When the (0001) surface of CsNdS2 in P63/mmc is calculated with the study of adsorption in HSE06 (starting from r2SCAN+rVV10's structures), the ΔE_ads(CO) at the HSE06 level is -0.20 eV.
We ran r²SCAN on TmSc(BO3)2 in #148 and found that its modulus of elasticity in shear is 76 GPa and its Young's modulus is 199 GPa.
When barium molybdenum oxide (Ba3Mo2O9) in #167 is calculated with HSE06, of the electrons alone, at long wavelengths, the optical anisotropy Δn is 0.033 and the refractive index is 1.968.
We ran r2SCAN+rVV10 on a (11-20)-oriented ScGeTe3 surface in #148 and found that its ionization energy (IE) calculated with a semilocal XC functional is 5.70 eV and its CBM depth below vacuum (semi-local functional) is 5.00 eV.
We ran r2SCAN+rVV10, without spin-orbit coupling, over all directions on In2TeS2 in I41md and found that its electron effective mass is 0.25 m_e.
When dilute-limit N incorporation in vanadium gallium carbide (V4GaC3) in #194 is calculated with r²SCAN, the ΔH_sol(N on C site) is -1.36 eV, the C-site substitutional solution enthalpy of N at solute saturation is 0.19 eV and the N_C defect relaxation volume ΔV_rel is 0.0 Å^3.
When the (0001) facet of vanadium indium gallium carbide (V4InGaC2) in #187 is calculated with the study of adsorption in HSE06+D4 (starting from r2SCAN's structures), the E_ads(O) from HSE06+D4 is -2.66 eV.
We ran r2SCAN, against HSE06's band edges on the point defect Y_{Sc} in yttrium scandium oxide (Y3ScO6) in #148 and found that its position of the defect's donor level below E_CBM is 5.69 eV, its acceptor ionization energy is 5.75 eV and its min(E_T − E_V, E_C − E_T) for the deepest defect level is 0.53 eV.
We ran HSE06 on lanthanum neodymium telluride (LaNdTe3) in #62 (remark: 4f levels left out) and found that its calculated VBM–CBM gap is 0.48 eV.
We ran r2SCAN+rVV10 on interstitial H in La2PdSb2 in P63mc and found that its H–host binding energy for a single guest atom is -0.17 eV, its change in cell volume induced by one extra hydrogen atom is 0.4 Å^3 and its change in total magnetic moment of the cell on adding one H atom is 0.00 μ_B.
When bismuth gallium selenide (BiGa7Se20) in #8 is calculated with rev-vdW-DF2, the volume is 25.9 Å^3/atom.
When SrHfGeO5 in C2/c is calculated with r²SCAN, the net magnetization is 0.00 Bohr magnetons per atom.